First-principles data

- YCuAl (No. 189), neutral copper-site vacancy (V_Cu) (next to 6 Al and 3 Y), 27-site supercell: r2SCAN meta-GGA average DOS within approximately ±0.4 eV of the Fermi level 0.529 states/eV per atom
- TaRuFeAl (No. 216), cobalt substituting for iron (Co_Fe), substitution level 1/8: HSE06 hybrid DFT (remark: doubtful) calculated largest gap near EF 0.406 eV
- Y2Ag2ZrTiS8 (No. 12): WC (remark: doubtful: it includes the strain energy of another functional's geometry) heat of formation -1.41 eV/atom
- ScSbSe2S (No. 6): BEEF-vdW hole effective mass mh* harmonically averaged over directions 0.822 m0, alloy formation enthalpy from the P21/m parent compounds ScSbSe3 and ScSbS3 5.958 meV atom⁻¹
- Ca4CdAg3 (Im-3m): HSE06 hybrid DFT average volume per atom 27.0 Å³ per atom
- L12 CrNi3 (No. 221), neutral oxygen in an interstitial position (O_i), 32-site supercell: TASK average DOS within approximately ±0.4 eV of the Fermi level 1.132 states/eV per atom, spin polarization near the Fermi level 66.93 %, total magnetic moment per cell 22.93 Bohr magnetons, maximum local spin moment 3.225 Bohr magnetons
- CrPt3(0001) (No. 194), film thickness 4.5 Å: PBEsol+DMFT calculated bandgap energy 0.00 eV
- Fe3Co2Pt (No. 164): HSE06 hybrid DFT net spin moment 2.41 μB per atom
- diamond-cubic Ge: DFT (PBEsol) calculated bandgap energy 0.00 eV
- CaY2Zn2 (No. 127): r2SCAN meta-GGA average volume per atom 26.1 Å³ per atom
- Pb3O4(100) (No. 55), film thickness 13.6 Å: HISS ionization potential 6.99 eV
- Mg2Hg2ZnS5 (No. 8), neutral mercury-on-sulfur antisite (Hg_S) (next to 1 Hg and 3 Mg), 30-site supercell: M05-2X calculated largest gap near EF 3.549 eV, calculated energy gap between occupied and unoccupied states 3.549 eV